{"formula": "HfTi2SiO8", "sg": "#6", "xc": "revPBE", "remark": "doubtful: it includes the strain energy of another functional's geometry", "energy of formation [eV per atom]": -2.90}
{"formula": "ordered InP0.5Sb0.5(11-20) surface", "sg": "#160", "case": "film 8.9 angstroms in thickness", "xc": "PBE", "electron affinity [eV]": 4.00}
{"formula": "tantalum(V) nitride", "sg": "#63", "xc": "PBE", "calculated band gap [eV]": 1.22}
{"formula": "niobium disulfide(110) surface", "sg": "#136", "case": "film 8.5 angstroms in thickness", "xc": "PET-OMAD-S (machine-learned potential)", "surface energy [J/m²]": 0.44}
{"formula": "ordered Ta0.5Nb0.5Al3", "sg": "#65", "xc": "PBEsol", "density of states within about 0.4 eV of the Fermi level [states/eV per atom]": 0.168}
{"formula": "SrAuSi3", "sg": "I4mm", "case": "neutral Si vacancy (5-fold site), 25-atom cell", "xc": "PBE", "density of states within about 0.4 eV of the Fermi level [states/eV per atom]": 0.281}
{"formula": "YRuBi", "sg": "F-43m", "case": "neutral Bi-on-Ru antisite, 24-atom cell, from the pure elements", "xc": "PET-OMat-S (machine-learned potential)", "defect formation energy [eV]": -0.33}
{"formula": "MgCdZn2S4(010) surface", "sg": "#8", "case": "film 7.8 angstroms in thickness", "xc": "HSE06", "ionization potential [eV]": 6.91}
{"formula": "lithium bismuthide(10-10) surface", "sg": "#194", "case": "film 8.3 angstroms in thickness", "xc": "PBE", "ionization potential [eV]": 3.57, "experiment": "Li3Bi (Fm-3m): ionisation energy = 3.6 eV (photoemissive threshold)"}
{"formula": "ordered Ge0.7Si0.3", "sg": "#160", "case": "neutral v_Ge center (site 7 of 7), 30-site supercell", "xc": "PBE", "mean outward shift of the defect site's first shell of neighbours [Å]": -0.330, "largest shift of a host atom [Å]": 0.443}
{"formula": "2H-CuInO2", "sg": "P63/mmc", "case": "neutral H interstitial, 32-atom cell, from the pure elements", "xc": "PET-OMat-S (machine-learned potential)", "defect formation energy [eV]": 0.58}
{"formula": "ordered Cs0.5Rb0.5O", "sg": "#44", "xc": "HSE06@PBE", "calculated band gap [eV]": 3.37}
{"formula": "SiPb(11-20) surface", "sg": "#186", "case": "film 6.6 angstroms in thickness", "xc": "LDA", "remark": "doubtful: it includes the strain energy of another functional's geometry", "surface energy [J/m²]": 0.71}
{"formula": "rock salt lithium chloride(110) surface", "sg": "#225", "case": "film 3.6 angstroms in thickness", "xc": "PBE", "surface energy [J/m²]": 0.21}
{"formula": "MgCdZnTe3(11-20) surface", "sg": "#156", "case": "film 6.8 angstroms in thickness", "xc": "PBE", "surface energy [J/m²]": 0.25}
{"formula": "ordered Ga1.5Al0.5O3", "sg": "#146", "case": "neutral Ga_Al center, 40-atom supercell, referenced to the pure elements", "xc": "LDA", "remark": "doubtful: it includes the strain energy of another functional's geometry", "defect formation energy [eV]": 2.93}
{"formula": "RbNaS3", "sg": "#36", "xc": "PBEsol", "transverse speed of sound in a polycrystal [km/s]": 1.948, "elastic Debye temperature [K]": 215.4}
{"formula": "wurtzite boron phosphide", "case": "neutral Cu_i center, 36-site supercell", "xc": "LDA", "largest shift of a host atom [Å]": 0.078}
{"formula": "LiAgTe(110) surface", "sg": "#216", "case": "film 4.6 angstroms in thickness", "xc": "PBE", "remark": "doubtful: it includes the strain energy of another functional's geometry", "surface energy [J/m²]": 0.19}
{"formula": "InGaAs2", "sg": "P3m1", "case": "neutral Ga-on-In antisite, 36-atom cell, from the pure elements", "xc": "PBEsol", "defect formation energy [eV]": -0.26}
{"formula": "zinc blende cadmium sulphide", "sg": "#216", "xc": "PBEsol+D3(BJ)", "longitudinal speed of sound in a polycrystal [km/s]": 4.270, "transverse speed of sound in a polycrystal [km/s]": 1.823, "elastic Debye temperature [K]": 212.0, "experiment": "CdS (P63mc): transverse speed of sound = 1.79 km/s, Debye temperature = 215 K (from elastic constants, low-temperature limit, T = 0); CdS (wurtzite, P63mc): longitudinal speed of sound = 4.24 km/s"}
{"formula": "CaF2-type nickel disilicide", "xc": "LDA (VWN)", "density of states within about 0.2 eV of the Fermi level [states/eV per atom]": 0.291, "mean Fermi velocity [10⁵ m/s]": 6.815}
{"formula": "Cd4ZnS2Se3(100) surface", "sg": "#44", "case": "film 8.3 angstroms in thickness", "xc": "PBEsol", "calculated smallest direct gap [eV]": 1.574}
{"formula": "PbTi2SnO6", "sg": "#99", "case": "F_O center (1-fold site), x_F = 16.7%", "xc": "rSCAN", "net spin moment of the cell [μB]": 1, "largest spin moment on one atom [μB]": 0.768}
{"formula": "Si2CGe", "sg": "#26", "xc": "PBE", "lattice constant a [Å]": 3.455, "lattice constant b [Å]": 6.147, "lattice constant c [Å]": 5.753}
{"formula": "SrH4O3", "sg": "#26", "case": "ultrathin sheet, 1-layer", "xc": "HSE06@PBE", "ionization potential [eV]": 7.20}
{"formula": "HfNbCN", "sg": "R3m", "case": "O substituting for N, 14.3% O", "xc": "LDA", "density of states within about 0.4 eV of the Fermi level [states/eV per atom]": 0.318}
{"formula": "CoCu3", "sg": "Fm-3m", "case": "(110) surface, 6.1 Å film", "xc": "EAM (force field)", "surface energy [J/m²]": 1.59}
{"formula": "Ga5PAs2Sb2(11-20) surface", "sg": "#160", "case": "film 8.2 angstroms in thickness", "xc": "r2SCAN", "calculated band gap [eV]": 1.13}
{"formula": "Y3Sc4N7", "sg": "#160", "xc": "MACE-MPA-0 (machine-learned potential)", "bulk modulus [GPa]": 186}
{"formula": "Ni6Al7In2", "sg": "#146", "xc": "PBEsol", "remark": "doubtful: it includes the strain energy of another functional's geometry", "energy of mixing from Ni2In3 and Ni2Al3 in the P-3m1 structure [meV/atom]": 19.36}
{"formula": "arsenic selenide", "sg": "#12", "case": "ultrathin sheet, 1-layer", "xc": "PBE+D3(BJ)", "energy of formation [eV per atom]": -0.02}